Calculated properties

Compound; Space group; Functional; Volume [Å³/atom]
(H₃O)C₂O₂Cl₃·5H₂O; P1̄, #2; r²SCAN+rVV10; 10.2